First-principles data

AgSbF4 (space group P4/mmm) by LDA -> E_f -1.99 eV atom⁻¹